First-principles data

Calculations on BaCuSbSe$_{3}$ [Cc, No. 9] with r2SCAN with spin-orbit coupling yield a valence-band-edge spin splitting calculated with r²SCAN of 10 meV, a r²SCAN spin-splitting energy ΔE at the CBM of 35 meV, a r²SCAN conduction-band-edge Rashba constant of 0.28 eV Å, a fraction of the CBM spin texture along a single axis (r2SCAN) of 88 % and an overall weight of one spin axis in the CB-edge spin texture with the r2SCAN meta-GGA of 77 %.

Calculations on (H3O)PbI3 [R3] with r2SCAN with spin-orbit coupling yield a valence-band-edge spin splitting calculated with r²SCAN of 7 meV, an α$_{R}$ (VBM, r2SCAN) of 0.09 eV Å, a uniaxial share of the spin texture around the valence band maximum, calculated with r2SCAN of 44 %, an overall uniaxial spin fraction at the valence band maximum in r²SCAN of 42 % and a r²SCAN spin-splitting energy ΔE at the CBM of 19 meV.

Calculations on PbPd(CO3)2 [P-1] with r2SCAN with spin-orbit coupling yield a valence-band-edge spin splitting calculated with r²SCAN of 0.000 meV, an α$_{R}$ (VBM, r2SCAN) of 0.00 eV Å, a r²SCAN spin-splitting energy ΔE at the CBM of 0.000 meV, a r²SCAN conduction-band-edge Rashba constant of 0.00 eV Å and a valley splitting at the valence band maximum (r2SCAN) of 0.000 meV.

Calculations on BaPoO$_{3}$ [P4/mbm, No. 127] with r2SCAN with spin-orbit coupling yield a valence-band-edge spin splitting calculated with r²SCAN of 0.000 meV, an α$_{R}$ (VBM, r2SCAN) of 0.00 eV Å, a r²SCAN spin-splitting energy ΔE at the CBM of 0.000 meV, a r²SCAN conduction-band-edge Rashba constant of 0.00 eV Å and a valley splitting at the valence band maximum (r2SCAN) of 0.000 meV.

With r2SCAN with spin-orbit coupling, we obtain for AgHgGaSe$_{3}$ [C222$_{1}$, No. 20] a valence-band-edge spin splitting calculated with r²SCAN of 104 meV, an α$_{R}$ (VBM, r2SCAN) of 0.59 eV Å, a uniaxial share of the spin texture around the valence band maximum, calculated with r2SCAN of 77 %, an overall uniaxial spin fraction at the valence band maximum in r²SCAN of 64 % and a r²SCAN spin-splitting energy ΔE at the CBM of 0.000 meV.

Calculations on Na$_{4}$BaAs$_{2}$ [R$\bar{3}$m, No. 166] with r2SCAN with spin-orbit coupling yield a valence-band-edge spin splitting calculated with r²SCAN of 0.000 meV, an α$_{R}$ (VBM, r2SCAN) of 0.00 eV Å, a r²SCAN spin-splitting energy ΔE at the CBM of 0.000 meV, a r²SCAN conduction-band-edge Rashba constant of 0.00 eV Å and a valley splitting at the valence band maximum (r2SCAN) of 0.000 meV.

With r2SCAN with spin-orbit coupling, we obtain for Ga$_{4}$SnTeSe$_{3}$ [Pnma, No. 62] a valence-band-edge spin splitting calculated with r²SCAN of 0.000 meV, an α$_{R}$ (VBM, r2SCAN) of 0.00 eV Å, a r²SCAN spin-splitting energy ΔE at the CBM of 0.000 meV, a r²SCAN conduction-band-edge Rashba constant of 0.00 eV Å and a valley splitting at the valence band maximum (r2SCAN) of 0.000 meV.

With r2SCAN with spin-orbit coupling, we obtain for K$_{2}$AuBi [Cmcm, No. 63] a valence-band-edge spin splitting calculated with r²SCAN of 0.000 meV, an α$_{R}$ (VBM, r2SCAN) of 0.00 eV Å, a r²SCAN spin-splitting energy ΔE at the CBM of 0.000 meV, a r²SCAN conduction-band-edge Rashba constant of 0.00 eV Å and a valley splitting at the valence band maximum (r2SCAN) of 0.000 meV.

With r2SCAN with spin-orbit coupling, we obtain for TlGe$_{2}$I$_{5}$ [I4/mcm, No. 140] a valence-band-edge spin splitting calculated with r²SCAN of 0.000 meV, an α$_{R}$ (VBM, r2SCAN) of 0.00 eV Å, a r²SCAN spin-splitting energy ΔE at the CBM of 0.000 meV, a r²SCAN conduction-band-edge Rashba constant of 0.00 eV Å and a valley splitting at the valence band maximum (r2SCAN) of 0.000 meV.

With r2SCAN with spin-orbit coupling, we obtain for PbPdF8 [P-1] a valence-band-edge spin splitting calculated with r²SCAN of 0.000 meV, an α$_{R}$ (VBM, r2SCAN) of 0.00 eV Å, a r²SCAN spin-splitting energy ΔE at the CBM of 0.000 meV, a r²SCAN conduction-band-edge Rashba constant of 0.00 eV Å and a valley splitting at the valence band maximum (r2SCAN) of 0.000 meV.

With r2SCAN with spin-orbit coupling, we obtain for PbICl [Pnma] a valence-band-edge spin splitting calculated with r²SCAN of 0.000 meV, an α$_{R}$ (VBM, r2SCAN) of 0.00 eV Å, a r²SCAN spin-splitting energy ΔE at the CBM of 0.000 meV, a r²SCAN conduction-band-edge Rashba constant of 0.00 eV Å and a valley splitting at the valence band maximum (r2SCAN) of 0.000 meV.

Calculations on Tl5S2I [I4/mcm] with r2SCAN with spin-orbit coupling yield a valence-band-edge spin splitting calculated with r²SCAN of 0.000 meV, an α$_{R}$ (VBM, r2SCAN) of 0.00 eV Å, a r²SCAN spin-splitting energy ΔE at the CBM of 0.000 meV, a r²SCAN conduction-band-edge Rashba constant of 0.00 eV Å and a valley splitting at the valence band maximum (r2SCAN) of 0.000 meV.